Simulation summary

| Formula | Symmetry | Case | Method | Remark | Result | experimental value |
|---|---|---|---|---|---|---|
| Ba6OSSi2 | #14 | - | r²SCAN+rVV10 | - | bulk modulus 36 GPa | - |
| Au3SbSe4 | #15 | nonmagnetic calculation | r²SCAN+rVV10 | - | ΔHf -0.12 eV per atom | - |
| AgP3Ru2 | #11 | - | r²SCAN+rVV10 | - | density 7.54 g/cm^3; decomposition energy (negative if stable) 87 meV per atom; crystal binding energy relative to isolated atoms 5.01 eV per atom; density of states at the Fermi level 0.23 per eV per atom | - |
| Ni2SbTe | P-6m2 | (11-21) surface, no spin | r2SCAN meta-GGA | - | surface energy 0.68 J m⁻² | - |
| AgCrS2 | P63mc | (10-10) surface, another cut | r2SCAN meta-GGA | may be polar | surface energy 0.94 J m⁻² | - |
| AuCs3Pb2Sn2(010) slab | #59 | - | r²SCAN+rVV10 | - | surface energy 0.32 J m⁻² | - |
| BeSi2Sb2 | R-3m | - | r²SCAN+rVV10 | - | density 4.69 g/cm^3; decomposition energy (negative if stable) 201 meV per atom; crystal binding energy relative to isolated atoms 3.62 eV per atom; density of states at the Fermi level 0.22 per eV per atom | - |
| InLaN5Sc3 | #160 | - | r2SCAN meta-GGA | - | calculated band-gap energy 0.65 eV | - |
| CuGeMnNaO4 | #82 | - | r²SCAN+U | - | volume per atom 12.9 A^3/atom | - |
| CuFe2HK2S4 | #39 | - | HSE06 hybrid DFT | - | calculated band-gap energy 2.50 eV | - |
| Mn2O8Si3 | #17 | - | r2SCAN meta-GGA | - | shear modulus of elasticity 30 GPa; modulus of elasticity in tension 75 GPa | - |
| CuGa3P2S2 | #115 | - | r²SCAN+rVV10 | - | bulk modulus 89 GPa | - |
| Co5Ir4K3Mg3O24 | #149 | - | r²SCAN+rVV10 | the magnetic order is undecided | magnetization M 0.31 μB per atom | - |
| millerite (NiS) | #160 | (02-21) surface | r2SCAN meta-GGA | - | surface energy 0.65 J m⁻² | - |
| GeMn2Se6Ta | #11 | - | r²SCAN+rVV10 | the magnetic order is undecided | maximum local magnetic moment 4.13 Bohr magnetons; magnetisation μ0M 0.22 T; abs(P(EF)) 18 %; energy by which FM order is favored over the best competing order -6 meV per magnetic atom | - |
| OSr | #220 | - | r2SCAN meta-GGA | - | density 4.14 g/cm^3; decomposition energy (negative if stable) 334 meV per atom; crystal binding energy relative to isolated atoms 4.96 eV per atom | OSr (Fm-3m): cohesive energy = 1002 kJ/mol (heats of formation); OSr (cubic, Fm-3m): density = 4.99 g/cm³ (single crystal, 300 K) |